Compound & Symmetry & Theory & Real part ε$_1$ of the complex permittivity for 633 nm light & Imaginary relative permittivity (2nk) at 633 nm \\
\hline
Ca2Al & Pnma & r2SCAN & -5.3 & 13 \\
Mg-Ni-Rh-In compound Mg$_3$Ni$_2$RhIn$_3$ & P$\bar{6}$2m & r2SCAN & -4.8 & 15 \\
ZnCu$_2$SbS$_4$ & I$\bar{4}$2m & r2SCAN & 9.2 & 3.2 \\
erbium rhodium germanide Er$_4$Rh$_7$Ge$_6$ & Im$\bar{3}$m & r2SCAN & 8.2 & 29 \\
Zr-Ta-Ni compound ZrTa$_3$Ni$_2$ & Fmm2 & r2SCAN & -6.1 & 27 \\
barium chromium hydride Ba$_2$CrH$_6$ & Fm$\bar{3}$m & r2SCAN & 1.7 & 0.76 \\
Sr-Ir-In compound SrIr$_2$In$_3$ & Cmcm & r2SCAN & -2.5 & 11 \\
yttrium molybdenum carbide Y$_5$Mo$_2$C$_7$ & Cmmm & r2SCAN & 10 & 13 \\
lithium thorium iridium silicide LiTh$_2$Ir$_4$Si$_3$ & P$\bar{4}$m2 & r2SCAN & 7.8 & 18 \\
V-Ni-Ga compound V$_4$NiGa & Cmmm & r2SCAN & -1.8 & 22 \\
ZrHfCSe & P$\bar{6}$m2 & r2SCAN & -2.0 & 12 \\
scandium iridium arsenide ScIrAs & P$\bar{6}$2m & r2SCAN & 8.3 & 16 \\
strontium yttrium telluride Sr$_2$Y$_3$Te$_6$ & C2/m & r2SCAN+rVV10 & 6.9 & 0.42 \\
scandium nickel germanide ScNi$_2$Ge & Cmcm & r2SCAN & 2.4 & 18 \\
Hf-Rh-Ir compound Hf$_2$RhIr & Cmcm & r2SCAN & 1.2 & 20 \\
W-Fe-Pt compound WFe$_2$Pt & P4/mmm & r2SCAN & -4.5 & 28 \\